According to Boltzmann equation in PET-OMat, on a structure that the potential relaxed and DFT didn't, Na2PbNiO4 in No. 20 (temperature: 300) has a share of the heat-carrying phonons' scattering that is by four-phonon collisions at 300 K by the Boltzmann equation in a learned potential of 5.4 %, a free path beyond which half of the heat is carried at 300 K by the Boltzmann equation in a learned potential of 76.8 nm, a lattice thermal conductivity along a at 300 K by the Boltzmann equation in a learned potential of 3.16 W/(m K), a lattice thermal conductivity along b at 300 K by the Boltzmann equation in a learned potential of 3.85 W/(m K) and a lattice thermal conductivity along c at 300 K by the Boltzmann equation in a learned potential of 3.75 W/(m K).